Calculated properties

ZrIr2Zn (space group Fm-3m), neutral vacancy on the Ir sublattice, supercell of 32 atoms; r²SCAN; mean outward NN displacement Δr around the defect: -0.070 angstrom; max. displacement of host atoms: 0.124 angstrom
CsKO2 (space group C2/c), neutral vacancy on the Cs sublattice, supercell size: 32 atoms, reference: pure elements; r²SCAN (remark: doubtful: the cell's symmetry or starting geometry may have kept it from a lower structure); defect formation enthalpy ΔH_f: 2.4 eV
BaNi3P2(100) surface (space group C2/m), t_film = 19.8 Å; WC; mean density of states in a window of roughly ±0.2 eV centred on E_F: 0.731 states/eV per atom
Ni6SnTe2 (space group I4mm); HSE12s; mean density of states in a window of roughly ±0.2 eV centred on E_F: 0.395 states/eV per atom